Simulation summary

When the reaction Ir(acac)(CO)2* → Ir(CO)2* + acac* on Ir(211) precovered with 2.2 Si per nm² (1.82 nm² cell, acac: acetylacetonate) is calculated with rev-vdW-DF2 (remark: the saddle has no imaginary mode on a rigid slab), the Ir-O distance in the transition state (breaking bond) is 3.27 Å, the net Bader charge on the adsorbate in the transition state is -0.87 e and the zero-point correction to the forward barrier is -0.07 eV.